We ran r²SCAN+rVV10 on HfZrO4(001) [P-1] [baddeleyite (001)]/BiGaO3(001) [Pcca] and found that its work of separation is 2.11 J/m², its shortest distance across is 1.85 Å and its interface dipole is -0.403 eV. We ran r²SCAN+rVV10 on KF(100) [Fm-3m]/Rb2S3(110) [Cmc2_1], lattice match 2 and found that its work of separation is 0.186 J/m², its shortest distance across is 2.76 Å and its interface dipole is -0.105 eV. When PbO(100) [Pbcm] with an Al(111) [Fm-3m] overlayer is calculated with r²SCAN+rVV10 with HSE06 band edges (remark: this method failed a lab check: a barrier's change between two metals on one substrate), the electron barrier is 0.934 eV and the hole barrier is 1.97 eV. When I41/a CaMoO4(001) on 4H SiC(11-20) is calculated with r²SCAN+rVV10 with HSE06 band edges, the valence offset (film less substrate) is -2.85 eV and the conduction offset (film less substrate) is -1.17 eV. When Ge(100) [Fd-3m] with a ScS(100) [Fm-3m] overlayer is calculated with r²SCAN+rVV10 with HSE06 band edges (remark: this method failed a lab check: a barrier's change between two metals on one substrate), the electron barrier is 0.736 eV and the hole barrier is -0.0650 eV. We ran r²SCAN+rVV10 with HSE06 band edges on a K2O(110) [Fm-3m]/Cu3NbSe4(110) [P-43m] stack and found that its valence offset (film less substrate) is 1.06 eV and its conduction offset (film less substrate) is 2.12 eV. When LiBr(100) [Fm-3m] with a TbHg(110) [Pm-3m] overlayer is calculated with r²SCAN+rVV10 with HSE06 band edges (remark: this method failed a lab check: a barrier's change between two metals on one substrate; 4f levels left out), the electron barrier is 2.03 eV and the hole barrier is 4.11 eV. When AlSb(111)B [F-43m]/ZnGeO3(0001) [R-3] is calculated with r²SCAN+rVV10, the work of separation is 1.49 J/m², the shortest distance across is 1.80 Å and the interface dipole is 0.778 eV. When Fm-3m Al(110) on I4/mmm SnF4(001), fit 2 is calculated with r²SCAN+rVV10, the shortest distance across is 1.69 Å and the interface dipole is -2.63 eV. We ran r²SCAN+rVV10 on BaTiO3(010) [Amm2]/SiGe(110) [F-43m] and found that its work of separation is 1.78 J/m², its shortest distance across is 1.70 Å and its interface dipole is -1.39 eV. When a LiF(100) [Fm-3m]/CaSc2O4(100) [Pnma] stack is calculated with r²SCAN+rVV10 with HSE06 band edges, the valence offset (film less substrate) is -3.74 eV and the conduction offset (film less substrate) is 2.91 eV. We ran r²SCAN+rVV10 with HSE06 band edges on F-43m ZnSe(111)A on P41212 TeO2(100) and found that its valence offset (film less substrate) is 1.87 eV and its conduction offset (film less substrate) is 0.0908 eV. We ran DFT (r2SCAN) on Al3RuNi2Y3(10-10) surface (space group P-62m) (no spin) and found that its work function is 2.97 eV. We ran r²SCAN+rVV10 on TaTe (space group P-6m2) and found that its density is 12.11 g/cm³, its energy above competing phases is 520 meV/atom, its cohesive energy is 5.26 eV/atom and its states at Fermi level is 0.65 per eV per atom. We ran r²SCAN+rVV10 on F-43m AlP(100) on I-42d CaGeN2(001) and found that its work of separation is 3.68 J/m², its shortest distance across is 1.92 Å and its interface dipole is 2.84 eV. We ran r²SCAN+rVV10 on Fm-3m Au(100) on R-3c Al2O3(0001), fit 4 (remark: this method failed a lab check: work of separation) and found that its work of separation is 0.987 J/m².